Calculations on the etch step Cl2(g) → Cl (held as an anion, near the surface but with no covalent bond to it) + Cl (on the site's own Si and its neighbour Si), with the surface's Si-Si (the named bond) parted (the first reaction of Cl2 near the Si-Si dimer bond of (*Ge)2(*SiCl)SiCl; Ge in place of two of the site's Si neighbours) on mono-Cl-terminated Si(100)-(2×1) (one Cl bonded to each dimer atom) (surface area of 1.18 nm² per cell) with transition-state theory on RPBE//r2SCAN+rVV10 (remark: r2SCAN+rVV10 missed its lab check on barriers; another bond may react more easily) yield a log10 of the rate of crossing the barrier in s⁻¹ (from the gas at 1 Torr, per free site, 25 °C) of -19.8, a log10 of the rate of crossing the barrier in s⁻¹ (from the gas at 1 Torr, per free site, 250 °C) of -10.2 and a log10 of the rate of crossing the barrier in s⁻¹ (from the gas at 1 Torr, per free site, 600 °C) of -5.0. Calculations on the etch step (*O)2SiF2 + CF3(g) → (*O)SiF2(CF3) + *O• (CF3• breaking the Si-O back bond, from the Si side) on SiO2 (amorphous, F coverage 4.1 nm⁻²) (Si–F = 1.56/1.58 Å and Si–O = 1.60/1.61 Å for one Si of the site before scission of its 1.61 Å bond, 1.45 nm² supercell) with transition-state theory on HSE06-D3(BJ)//r2SCAN+rVV10 (remark: this method missed its lab check on barriers; a lower path may exist; one patch of a glass that a learned potential made; one site of one small amorphous model; semilocal DFT tends to lower or remove radicals' barriers; the surface is metastable, as it has a lower form) yield a log10 of the rate of crossing the barrier in s⁻¹ (from the gas at 1 Torr, per free site, 25 °C) of -45.0, a log10 of the rate of crossing the barrier in s⁻¹ (from the gas at 1 Torr, per free site, 250 °C) of -24.9, a log10 of the rate of crossing the barrier in s⁻¹ (from the gas at 1 Torr, per free site, 600 °C) of -14.1 and a log10 of the rate constant of crossing the barrier in s⁻¹ (from the adsorbed state, 25 °C) of -35.2.